First-principles data

m-HfO<sub>2</sub>, (Si<sub>Hf</sub>–V<sub>O</sub>) defect complex, charge +1, spin 1/2, on the O site with 3 Hf at a mean 2.08 Å, about C1 symmetry, nucleus: O with 4 Hf at 2.11 to 2.30 Å, 2.11 Å from the atom with the most spin / HSE06 (remark: this charge is never the stable one) / ¹⁷O A-tensor eigenvalue of smallest magnitude -10.1 MHz / oxygen-17 hyperfine interaction tensor eigenvalue with the middle absolute value -10.3 MHz / ¹⁷O A-tensor eigenvalue of largest magnitude -15.6 MHz / core contribution to the ¹⁷O Fermi contact term 1.11 MHz